DFT results

Formula; Symmetry; Functional; Remark; Result
K3Tl3GeBr8; R-3m; r2SCAN+rVV10 shifted to the HSE06 gap; -; "refractive index at 589 nm (E ⊥ c) 1.97; refractive index at 589 nm for light polarized along c 2.01"
Bi3IrO7; P-1; r2SCAN; -; "shear modulus μ 54.1 GPa; Young's modulus 135 GPa; Poisson's ratio 0.25; density 9.69 g/cm3; bulk modulus 80.6 GPa; universal elastic anisotropy index 0.85"
La3HfSe6; Pnnm; r2SCAN+rVV10; -; Fermi-level DOS including spin-orbit effects 0.22 per eV per atom
CsBeP; P4/nmm; r2SCAN+rVV10; -; average volume per atom 30.3 Å^3/atom
Ba2Zn4GaSi3; P-4m2; r2SCAN; -; "σ_abs/V for a small spherical nanoparticle in water at λ = 400–700 nm 11 μm²/μm³; σ_abs/V for a small spherical nanoparticle in water at λ = 700–1350 nm 7.2 μm²/μm³"
CsTlV2O6; C2/c; r2SCAN; -; "electron m* (∥ b) 5.0 m_e; electron mass 25° off the a-axis 5.1 m_e; electron effective mass at 25° from the normal to the ab plane 6.5 m_e"
Cd(NO3)2·4H2O; Fdd2; r2SCAN+rVV10; -; "2p orbital population per O atom (occupied states) 4.7; normalized first moment of the occupied O 2p projected density of states about the VBM -3.35 eV"
Y3CoAl3; C2/m; r2SCAN; -; C46 9.1 GPa
Hf3TiAs2P2; P3m1; r2SCAN; metallic, and in good metals electrons carry most of the heat; "Pugh ratio (K/G) 1.63; speed of longitudinal sound waves 5.31 km s⁻¹; shear sound velocity 3.08 km s⁻¹; average acoustic velocity 3.42 km s⁻¹; ΘD 388 K; minimum lattice thermal conductivity κ_min 0.93 W/mK"
ZrI2Br; Cmcm; r2SCAN+rVV10; -; "plasma energy 0.85 eV; RMS Fermi velocity 2.63 ×10⁵ m/s; interconnect figure of merit ρλ 224 ×10⁻¹⁶ Ω m²; lowest Drude plasma frequency 0.30 eV; ħω_p (max) 1.37 eV; product of resistivity and electron mean free path along the most favourable axis 101 ×10⁻¹⁶ Ω m²"
Mg2FeSbO6; R3; r2SCAN+U; -; "C11 320 GPa; C12 126 GPa; C13 107 GPa; C33 296 GPa; C44 94.9 GPa; C14 8.6 GPa"
Y2Pt3GaSi4; P-4m2; r2SCAN; -; "Y 4d PDOS at EF (states/eV/Y atom) 0.47; Pt 5d PDOS at EF (states/eV/Pt atom) 0.15; Ga 4s PDOS at EF (states/eV/Ga atom) 0.069; Ga 4p PDOS at EF (states/eV/Ga atom) 0.14; Si 3p PDOS at EF (states/eV/Si atom) 0.21"
Ag3Au7Zn2; P2/m; r2SCAN; -; resistivity–mean free path product along the worst axis 22.8 ×10⁻¹⁶ Ω m²
KPaS2; R-3m; r2SCAN+rVV10; -; "3p orbital population per K atom (occupied states) 6.0; normalized first moment of the occupied K 3p projected density of states about EF -15.29 eV; 6d orbital population per Pa atom (occupied states) 2.5; 5f orbital population per Pa atom (occupied states) 1.8; normalized first moment of the occupied Pa 5f projected density of states about EF -1.13 eV; 3p orbital population per S atom (occupied states) 4.6"
Ca2Pd4ZnSn3; P-4m2; r2SCAN; -; "plasma energy 5.10 eV; RMS Fermi velocity 6.76 ×10⁵ m/s; interconnect figure of merit ρλ 13.2 ×10⁻¹⁶ Ω m²; lowest Drude plasma frequency 4.31 eV; ħω_p (max) 5.45 eV; product of resistivity and electron mean free path along the most favourable axis 11.2 ×10⁻¹⁶ Ω m²"
AgTi4Se8; F-43m; r2SCAN; -; "NN Ag–Se separation 2.52 Å; NN Ti–Se separation 2.55 Å"